First-principles data

* Cu₂AgCo₂ (space group I4mm): PET-OMat-S (machine-learned potential) lowest optical phonon frequency at Γ (imaginary shown as negative) 87.53 1/cm
* CClN (space group I4mm): AFQMC cohesive energy of the solid 4.217 eV atom⁻¹